cubic Cs2SiH6 in Fm-3m, no. 225 was studied in GAM, where its electron effective mass equals 0.45 m₀. rhombohedral PbHfS3 in R3c, no. 161 (ε_biax = -1.6% in the (0001) plane) was studied in hybrid DFT (HSE06), where its electron effective mass equals 0.40 m₀. Within r2SCAN+D3(BJ), trigonal ordered In0.25Ga0.75BSe2 in P3m1, no. 156 is found to have an electron effective mass of 0.45 m₀. Bi2O2S in Pnnm (+1.5% biaxial strain in the (100) plane, other dimensions held) was studied in rSCAN, where its electron effective mass equals 0.23 m₀.